Calculated properties

Q: What does r2SCAN give for monoclinic ordered HgSn0.5Ge0.5AsP (C2, #5)?
A: The mixing energy relative to Hg2SnGeAs4 and Hg2SnGeP4 in the I-4 structure is 5.784 meV atom⁻¹.